[PBE0@PBE] CdMgBr2I2 in Pmm2, Te substituting for Br (next to 2 Cd), 25% Te: theoretical E_LUMO − E_HOMO = 1.974 eV, M_tot per cell = 1 μB, largest atomic spin magnetic moment = 0.350 μB
[LAK] AlGaInScO₆ in R3, No. 146 (remark: doubtful: it includes the strain energy of another functional's geometry): formation energy per atom = -2.77 eV/atom
[DFT-PBEsol] Al₂Ga₂Sb₃As in P3m1, No. 156: density ρ = 4.826 g/cm3, mean nearest-neighbour (NN) spacing = 2.576 Å, a = 4.244 Å, length of lattice vector c = 13.98 Å, mean nearest-neighbour (NN) distance of antimony for a coordination number of 4 = 2.633 Å, mean nearest-neighbour (NN) distance of arsenic for a coordination number of 4 = 2.532 Å
[DFT-HSE06] Ba2HfZrO6 in P4/mmm: theoretical maximum gap around the Fermi energy = 4.795 eV, theoretical E_LUMO − E_HOMO = 4.795 eV